Calculated properties

rev-vdW-DF2 predicts that dicobalt hexacarbonyl tert-butylacetylene adsorbed on bare TiN(100) (molecularly adsorbed at 0.56 per nm²) (remark: partly dissociated, with a bond stretched by over 18%) has a shortest bond from adsorbate O to surface Ti of 2.25 Å.